Computed values

Within r²SCAN+rVV10//rev-vdW-DF2, the surface reaction AlH2I* → AlHI* + H* on aluminum-terminated D023-ZrAl3(110) (remark: the same calculation in rev-vdW-DF2 missed its lab check) is found to have a forward activation barrier from the adsorbed reactant of 0.42 eV and an apparent activation barrier, referenced to the gas-phase reactant of -2.13 eV.
Within r²SCAN+rVV10//rev-vdW-DF2, cleavage of SiCl4* into SiCl3* + Cl* on a C54-type TiSi2(111) slab terminated by Si and pre-covered by 10.3 Cl per nm² (lateral cell area: 1.36 nm²) (remark: the same calculation in rev-vdW-DF2 missed its lab check on clean surfaces' barriers; the surface itself rearranges; the layer rearranges into a lower form than its reference; an adsorbed state may be short-lived; the layer has a lower arrangement that the search missed; the barrier may be too high, as the path starts above the reactants' lowest state; counts from the reactant's rearranged layer; the top may be too high, as its layer is in a higher form than the reactant's; may include a further rebuilding of the surface; the barrier may be too low, as DFT didn't follow the whole path) is found to have a forward activation barrier from the adsorbed reactant of 2.35 eV.
scission of surface-bound Ru(CO)4 into surface-bound Ru(CO)3 and CO on Ru(0001) predosed with O to 7.9 atoms/nm² (lateral cell area: 1.02 nm²) was studied in optB88-vdW//rev-vdW-DF2 (remark: the same calculation in rev-vdW-DF2 missed its lab check on clean surfaces' barriers; a ligand is bound by another atom than usual), where its forward activation barrier from the adsorbed reactant equals 0.15 eV.
the reaction Co(acac)2* → Co(acac)* + acac* on Co/Si-terminated CoSi2(110) (acac: acetylacetonate) was studied in r²SCAN+rVV10//rev-vdW-DF2 (remark: the same calculation in rev-vdW-DF2 missed its lab check; may be bound too weakly, as this method favours another spin), where its forward activation barrier from the adsorbed reactant equals 0.51 eV and its apparent activation barrier, referenced to the gas-phase reactant equals -2.73 eV.
Within rev-vdW-DF2, the CHNH2* → NH2* + CH* step on the ScSi(010) slab with Sc and Si in its terminating layer (bulk axis order c < a < b) (remark: this method missed its lab check) is found to have a forward activation barrier from the adsorbed reactant of 0.57 eV.
the dissociation of adsorbed CH3O into adsorbed HCHO and H on the Al/Ru-terminated RuAl(110) surface was studied in rev-vdW-DF2 (remark: this method missed its lab check), where its forward activation barrier from the adsorbed reactant equals 0.64 eV.
CH3C(CH2)N* dissociation to CH2C(CH2)N* and H* on NiSi(010) with mixed Ni/Si termination (indexed with b < a < c) was studied in optB88-vdW//rev-vdW-DF2 (remark: the same calculation in rev-vdW-DF2 missed its lab check), where its forward activation barrier from the adsorbed reactant equals 0.77 eV.
N transfer from adsorbed HfNCl3 to the Hf/N-terminated HfN(100) surface to give HfCl3* and N* was studied in RPBE//rev-vdW-DF2 (remark: the saddle has no imaginary mode on a rigid slab; the barrier may be too low, as DFT didn't follow the whole path), where its forward activation barrier from the adsorbed reactant equals 3.85 eV.
Within r²SCAN+rVV10//rev-vdW-DF2, Al(N(CH3)2)3Cl(a) → Al(N(CH3)2)3(a) + Cl(a) on Al/Cu-terminated η2-CuAl(001) in the b < c < a setting (remark: the same calculation in rev-vdW-DF2 missed its lab check) is found to have a forward activation barrier from the adsorbed reactant of 1.29 eV.
Within rev-vdW-DF2, the reaction SiHCl3* → SiHCl2* + Cl* on Ni-terminated δ-Ni2Si(100) (axes b < a < c) precovered with 5.7 Cl per nm² (lateral cell area: 1.05 nm²) (remark: this method missed its lab check on clean surfaces' barriers; the barrier may be too high, as the path starts above the reactants' lowest state) is found to have a forward activation barrier from the adsorbed reactant of 0.81 eV, an apparent activation barrier, referenced to the gas-phase reactant of -0.11 eV and a ΔΔE_TS (covered − clean, each vs. gas phase) of 1.20 eV.
the elementary step HCOOH* → HCO* + OH* over Mo(110) in the presence of 10.7 preadsorbed CO species per nm² (lateral cell area: 1.12 nm²) was studied in RPBE//rev-vdW-DF2 (remark: the barrier may be too high, as the path starts above the reactants' lowest state; the reactant is unbound in this method, so this means little), where its forward activation barrier from the adsorbed reactant equals 1.27 eV.
the dissociation of SiHCl3* into SiCl3* and H* on the Si-terminated NbSi2(10-12) surface precovered with 13.7 Si atoms/nm² (lateral cell area: 1.53 nm²) was studied in r²SCAN+rVV10//rev-vdW-DF2 (remark: the same calculation in rev-vdW-DF2 missed its lab check on clean surfaces' barriers; the layer has a lower arrangement that the search missed; the surface itself rearranges), where its forward activation barrier from the adsorbed reactant equals 0.70 eV and its apparent activation barrier, referenced to the gas-phase reactant equals 0.22 eV.